Q: What does r2SCAN+rVV10 on r2SCAN geometries give for cleavage through a sheet of interstitial H in the (01-12) plane of Al2O3 in R-3c (corundum-type structure, 4.1 H per nm² or 1 per primitive cell of the plane, neutral cell, cut between atomic planes 1.35 Å apart, with O outermost on both sides) (remark: not checked against measurements)?
A: The W_sep(with H) − W_sep(pure) per H atom for rigid cleavage is -1.24 eV, the rigid-block cohesive strength estimated at the separation of maximum traction in r2SCAN is 38.0 GPa and the relative change in maximum cleavage stress with respect to the pristine crystal, estimated at the separation where the r²SCAN traction peaks is -14.3 %.